Simulation summary

crystal; symmetry; system; functional; remark; a_iso(²⁷Al) [MHz]; axial part b of the aluminum-27 hyperfine interaction (A∥ = A_iso + 2b) [MHz]
sapphire (alumina); -; complex of a C substitutional on O and an Y substitutional on Al, charge +1, spin 1/2, about C1 symmetry, nucleus: Al with 6 O at 1.84 to 1.97 Å, 2.88 Å from the atom with the most spin; DD-PBE0 on HSE06 geometries; "a lower, rearranged state exists; the isotropic part lacks core polarization"; 18.2; 1.73
wurtzite aluminum nitride; P63mc; complex of a Hf substitutional on Al and a S substitutional on N, charge +1, spin 1/2, about Cs symmetry, nucleus: Al with 4 N at 1.86 to 1.96 Å, 2.83 Å from the atom with the most spin; DD-PBE0 on HSE06 geometries; the isotropic part lacks core polarization; 21.8; 0.43